Calculations on the reaction Si-H* + Hf(OMe)4 → Si-Hf(OMe)3* + MeOH (ligand exchange on a hydrogen-ended surface) on Si(100)-2×1 with both atoms of every dimer capped by a single H (cell cross-section 1.18 nm² parallel to the surface) with ωB97M-V//r2SCAN+rVV10 (remark: not checked against measurements) yield an E_a from the adsorbed state of 1.36 eV, an apparent activation energy (TS relative to the separated reactants) of 0.78 eV, a reverse barrier height with respect to the products in their adsorbed state of 0.88 eV and an overall reaction barrier, maximum energy rise from any state to a subsequent state, including product desorption of 1.36 eV.
With r²SCAN, we obtain for a Ga atom (with a share of the trapped electrons; neighbours O at 1.92, 1.95 and 2.20 Å; nearest metal Ga at 2.81 Å; 1.52 Å from the defect) at an O vacancy holding one H (charge -1; as H on metal; the missing O was bonded to 1 In and 3 Ga; nearest metals Ga at 1.5 Å, Ga at 2.1 Å, Ga at 2.1 Å, In at 2.3 Å and In at 3.5 Å) in amorphous indium gallium oxide with an atomic In:Ga ratio of 1:5 (remark: not checked against measurements; a learned potential made the glass; metals trap two of the electrons, and in HSE06 such forms are almost never as stable as charge +1; without the cell's charged background, about 0.2 eV higher per unit of positive charge; with the core hole its sign may differ) a ΔE_B(Ga 1s, initial state) with respect to the pristine-film Ga average of 0.11 eV and an initial-state Ga 1s core-level binding energy shift relative to the same atom in the defect-free structure of -0.38 eV.
With r²SCAN, we obtain for a V_Zr-F_O pair in monoclinic HZO (HfZrO4) in Pc, No. 7 (polar orthorhombic phase, alternating Hf/Zr (001) layers, charge state -3, O site coordinated by 2 Zr (2.04–2.16 Å) and 1 Hf (2.13 Å)) (remark: such values missed their lab check) a ΔE_B(O 1s) w.r.t. perfect bulk (initial-state approx., 1 atom, 3.7 Å from defect center) of -0.37 eV.
Calculations on the 180° polarization domain wall on the (100) plane of orthorhombic Zr0.75Hf0.25O2 (space group No. 29, Pca2_1) (with the tetragonal pattern reversed and the polar layers in register, cations ordered with one Hf in each 12-atom cell) with r2SCAN+rVV10 (remark: not checked against measurements) yield a computed bandgap (of a single domain, on the supercell's k-mesh) of 4.5 eV, a computed bandgap (with the walls, on the supercell's k-mesh) of 4.3 eV, a valence band maximum referenced to the monodomain VBM of 0.14 eV and a conduction band edge relative to a single domain's of -0.07 eV.
Calculations on Al0.67Sc0.33N:B (8.33 cat%), layered hexagonal structure with the layers fixed flat (epitaxially strained to the (0001) plane of the wurtzite phase at -2% biaxial strain, single Al28Sc16B4N48 SQS) with PBEsol (remark: not checked against measurements) yield a film energy relative to the wurtzite-type film of 234.1 meV per formula unit.
With PBEsol + Boltzmann transport, we obtain for bcc W(110) with one adsorbed S atom per cell (114 Å² surface cell) (remark: the same calculation in r2SCAN missed its lab check) a diffuse scattering fraction 1 - p (0 for specular scattering) of 0.195, a direction-averaged (ρ − ρ_bulk)·d per surface of a thick film of 2.61 μΩ cm nm, a surface-scattering contribution to the resistivity–thickness product per surface, thick-film limit, current along [001] of 2.78 μΩ cm nm, a surface-scattering contribution to the resistivity–thickness product per surface, thick-film limit, current along [1-10] of 2.45 μΩ cm nm, a diffuse scattering cross section per defect of 15.3 Å² and an increase in ρt over the clean surface, normalized to 1 defect per nm² of 2.06 μΩ cm nm.
With CCSD(T)//ωB97X-D3(BJ), we obtain for the gas-phase DEA channel ReO(OH) + e⁻ → ReO⁻ + OH (remark: not checked against measurements; some of this molecule's thresholds have a large triples correction) a thermodynamic threshold energy at 0 K of 3.40 eV.
With PBE0-D3(BJ)//ωB97X-D3(BJ), we obtain for the AlCl(AsH3)⁻ + Cl dissociation channel of electron attachment to an isolated AlCl2(AsH3) molecule (remark: not checked against measurements) a thermodynamic threshold energy at 0 K of 3.04 eV.
With transition-state theory on r2SCAN+rVV10, we obtain for the reaction SnH3* → SnH* + H2(g) (elimination from an adsorbed fragment; the group's H leaves with one of its own H atoms) at two bonded surface atoms (Ge-SnH3 and Ge-H) on otherwise H-passivated Ge(110) surface (cell cross-section 1.36 nm² parallel to the surface) (remark: not checked against measurements; a higher saddle may lie on the way; the surface rearranged as it relaxed) a log10 of the rate constant in s⁻¹ at 300 °C of 0.8, a log10 of the rate constant in s⁻¹ at 400 °C of 2.6 and a log10 of the rate constant in s⁻¹ at 500 °C of 4.0.
Calculations on the gas-phase reaction AlBr2I⁻ → AlBrI + Br⁻ with ωB97M-V//ωB97X-D3(BJ) (remark: not checked against measurements) yield a ΔE_diss(0 K) of 2.43 eV.
With transition-state theory on HSE06-D3(BJ)//r2SCAN+rVV10, we obtain for the reaction N-H* + MoO2(acac)2 → N-MoO2(acac)* + Hacac (MoO2(acac)2 = bis(acetylacetonato)dioxomolybdenum) at a full inhibitor layer of acetic acid (bound by AcOH + NH2* → C2H3O2* + NH3; 4.3 per nm²) on a-Si3N4 with 4.3 NH2/nm² and 4.3 NH/nm² (1.16 nm² surface unit cell, gas-phase pressure of 10 Pa) (remark: not checked against measurements; an unconfirmed saddle; its edge-sharing tetrahedra may be unusually reactive; one patch of a glass that a learned potential made; the slab has a lower form; with estimated vibrations) a log10 of the site-normalised net rate (s⁻¹) at 150 °C, parallel reactions not considered of -17.8, a log10 of the site-normalised net rate (s⁻¹) at 250 °C, parallel reactions not considered of -15.3 and a log10 of the site-normalised net rate (s⁻¹) at 350 °C, parallel reactions not considered of -13.5.
With transition-state theory on optB88-vdW//r2SCAN+rVV10, we obtain for the reaction [C6H6N]* + RuCp2 → C5H5* + [C6H6N]Ru(C5H5) (RuCp2 = bis(cyclopentadienyl)ruthenium) at a full inhibitor layer of aniline (bound by aniline → C6H6N* + ½ H2; 5.4 per nm²) on clean Cu(111) surface (1.48 nm² surface unit cell, gas-phase pressure of 10 Pa) (remark: not checked against measurements; a higher saddle may lie on the way; a surface atom is drawn up, over an unknown barrier; an inhibitor lifts off the surface, over an unknown barrier; from a constrained structure, not a true saddle; includes a rearrangement of the surface; the products lie above the transition state; the top may be a constrained point on the way into the layer; with estimated vibrations) a log10 of the rate constant from the adsorbed state in s⁻¹ at 250 °C of -17.4.
Calculations on La,Ce-codoped m-HfO2 (P21/c), 6.25% La and 3.12% Ce per cation site, compensating V_O on 1.56% of O sites (stress-free, Hf29La2CeO63 SQS supercell, one configuration) with r2SCAN+rVV10 yield a mass density of 9.790 g cm⁻³ and an effective polar phonon wavenumber of 324 cm⁻¹.
With B2GP-PLYP-D3(BJ)//ωB97X-D3(BJ), we obtain for the gas-phase ion-pair formation e⁻ + CFClBrI → CFClI⁺ + Br⁻ + e⁻ (remark: not checked against measurements) a thermodynamic threshold energy at 0 K of 7.05 eV.
With r2SCAN+rVV10, we obtain for the reaction O-H* + SiHCl3 → O-SiHCl2* + HCl on amorphous Si2N2O with surface coverages of 1.7 nm⁻² for NH2, 3.4 nm⁻² for OH and 3.4 nm⁻² for NH (cell footprint 1.18 nm²) (remark: not checked against measurements; its edge-sharing tetrahedra may be unusually reactive; one patch of a glass that a learned potential made; the adsorbed by-product has given its proton to another atom; the slab has a lower form) an energy of the adsorbed products relative to the separated reactants of -1.37 eV and an energy cost of desorbing the volatile by-product of 0.81 eV.
With r2SCAN with spin–orbit coupling + a Boltzmann size-effect model, we obtain for cubic MgAg2Zn in Fm-3m, No. 225 (monocrystalline, zero surface specularity, mean over crystallographic orientations) (remark: not checked against measurements; its bulk resistivity comes from a calculation that missed its lab check) an electrical resistivity as a 5 nm thin film at 295 K of 12.8 uOhm cm, an electrical resistivity as a 10 nm thin film at 295 K of 9.00 uOhm cm, an electrical resistivity as a 20 nm thin film at 295 K of 6.92 uOhm cm and an electrical resistivity as a 50 nm thin film at 295 K of 5.60 uOhm cm.